gas-phase abstraction Ti(N(CH3)2)2Cl2 + SiH3 → Ti(N(CH3)2)2Cl + SiH3Cl by ωB97X-D3(BJ) -> molar reaction entropy ΔrS at T = 298 K and p = 1 bar 9.2 J/(mol K), ΔZPE_rxn 6.6 kJ mol⁻¹
gas-phase dissociation HfEt(NMe2)⁺ (rearranged) → HfEt + NMe2⁺ (rearranged) by ωB97M-V//ωB97X-D3(BJ) (remark: not checked against measurements) -> 0 K dissociation energy 3.77 eV
reconstructed SrO-terminated tetragonal SrTiO3(001) after hydroxylation, with bridging OH on two Sr and lattice OH, in which 0.8 OH per nm² have been replaced by Cl, 1.21 nm² slab cell by RPBE//r2SCAN+rVV10 -> vacuum level offset between the modified and unmodified surfaces (modified minus unmodified), referenced to the bulk-like region of the slab 0.71 eV
bare monoclinic ZrO2(-111), ordered monolayer of the carboxylic acid C12H22O2 (R-COOH → RCOO* + H*, R = undec-10-enyl, H* on a surface anion), 4.51 molecules per nm², 2 per cell by rev-vdW-DF2 (remark: this kind of calculation missed its lab check; such changes were mostly too negative) -> ΔWF upon coating (vacuum-level offset, band bending not included) -1.02 eV
gas-phase abstraction Cu(hfac)(cod) + H → Cu(cyclo[CH2CH2CHCHCH2CHCHCH])(hfac) + H2, cod: 1,5-cyclooctadiene, hfac: hexafluoroacetylacetonate by transition-state theory with Eckart tunneling on PBE0-D3(BJ)//ωB97X-D3(BJ) (remark: not checked against measurements) -> log10 of the high-pressure-limit rate constant (cm³ molecule⁻¹ s⁻¹) at 100 °C -11.4, log10 of the high-pressure-limit rate constant (cm³ molecule⁻¹ s⁻¹) at 200 °C -11.2, log10 of the high-pressure-limit rate constant (cm³ molecule⁻¹ s⁻¹) at 300 °C -11.1, log10 of the high-pressure-limit rate constant (cm³ molecule⁻¹ s⁻¹) at 400 °C -11.0
monoclinic HfO2 (P21/c), La on Hf's site next to Nb on Hf's site, in its lowest form at each charge by HSE06 (remark: not checked against measurements) -> V_rel (q = 0) 10.5 Å^3, slope of the defect formation energy versus biaxial strain in the (001) plane (tensile positive) for charge state 0 -174 meV/%, formation energy change per unit tensile strain under [100] uniaxial stress, defect charge 0 -60 meV/%
Ge(100)-(2×1):H with one H per dimer atom, etch step (*Ge)2GeF2 + HF(g) + HF(g) → (*Ge)GeF3 + *GeH + HF(g) (HF breaking the Ge-Ge back bond, with a second HF as the proton's relay; once the site has reacted with 1 HF), A_cell = 1.28 nm² by HSE06-D3(BJ)//r2SCAN+rVV10 with a ωB97M-V cluster correction (remark: not checked against measurements) -> E_coads (both molecules before reaction, negative when bound) -0.84 eV, net energy change from isolated reactants to isolated products -0.09 eV, E(adsorbed products) − E(separated reactants) -0.33 eV, E_des of the gaseous product 0.23 eV
GaSb:O (F-43m, [O] = 1.1×10²¹ cm⁻³, 6.25% of the Sb sublattice), periodic charge-neutral dopants, lattice of the undoped crystal from vdW-corrected r2SCAN (rVV10), site point group 3m, no spin-orbit coupling by r²SCAN (remark: not checked against measurements; another form is close in energy, and other methods may prefer it; its carriers are neither clearly free nor bound) -> energy shift of the top of the valence band on doping, with the cores of the host atoms lined up -0.207 eV, Bloch spectral weight of the VB edge 75 %, proportion of the VBM wavefunction residing on O 1.8 %